Calculated properties

According to r2SCAN on r2SCAN+rVV10 geometries, a surface Zn atom (bonded to 2 O, and to 2 Cl of the adsorbate; 1.4 Å above the adsorbate-free surface's top heavy atom) beside the adsorbed product of the step HfCl3* → HfCl2* + Cl* (earlier: HfCl4 dissociates at its bond to Cl) on clean (10-10) surface of wurtzite ZnO (coverage 0.75 per nm²) (remark: the product may have lower forms) has a Bader charge of Zn (ground state) of 1.22 e and a Bader charge of Zn (with the core hole, counting its charge) of 1.77 e.
According to r2SCAN on r2SCAN+rVV10 geometries, a surface Zn atom (bonded to 5 O; 3.0 Å below the adsorbate-free surface's top heavy atom) beside reacted AlEt3 (split into C4H10Al (on O) and C2H5 (on Ga)) on bare amorphous InGaZnO4 substrate (coverage 0.86 per nm²) (remark: one small patch, and a learned potential made the glass; other products may be lower) has a Bader charge of Zn (ground state) of 1.33 e and a Bader charge of Zn (with the core hole, counting its charge) of 1.91 e.